Calculated properties

formula & space group & functional & frequency of the most intense Raman mode [cm⁻¹] & area percentage of the strongest Raman peak & Raman efficiency dS/dΩ of the most intense line [×10⁻⁹ per cm per sr] & differential Raman cross section per unit volume summed over all lines [×10⁻⁹ per cm per sr] & isotropic average of the electronic dielectric tensor \\
\hline
Ba2SiSe5 & Cm & r²SCAN+rVV10 and r²SCAN & 266 & 27 & 2000 & 7500 & 5.62 \\
La2W3O12 & C2/c & r2SCAN & 939 & 18 & 190 & 1100 & 3.74 \\